First-principles data

At the PBE level, ordered Zn0.5Hg0.5Te [P-4m2] shows an energy of mixing from ZnTe and HgTe in the F-43m structure of 13.15 meV/atom.